| compound | system | method | remark | result |
|---|---|---|---|---|
| the gas-phase dissociative electron attachment e⁻ + BHF → BH⁻ + F | - | B2GP-PLYP-D3(BJ)//ωB97X-D3(BJ) | not checked against measurements | thermochemical threshold energy at 0 K 6.29 eV |
| single Cu adatom on Cu(111) with 25% of the surface-layer atoms replaced by Pd | - | transition-state theory on PBEsol with r2SCAN+rVV10's prefactor | not checked against measurements; the added element's arrangement is assumed; only a scale, as the barrier is under 3 kT | rate per path of hopping in the easiest direction (400 °C) 1.2e+11 s⁻¹ |
| Zn/Hf co-substituted wurtzite GaN with cation-site fractions of 16.7% Zn and 16.7% Hf | cell and ions relaxed to zero stress, single Ga32Zn8Hf8N48 SQS cell | PBEsol | not checked against measurements | electromechanical coupling kt² 7.1 % |
| interstitial hydrogen in amorphous indium gallium zinc oxide (In:Ga:Zn = 1:2:1) | 171-atom model no. 8 | r2SCAN | a learned potential made the glass; not checked against measurements; the RPA puts such levels lower in energy | transition level below conduction band (+1/-1, between each charge's most stable site, counting only the hydride at -1) -0.61 eV; transition level below conduction band (+1/-1, between each charge's most stable site) -0.36 eV |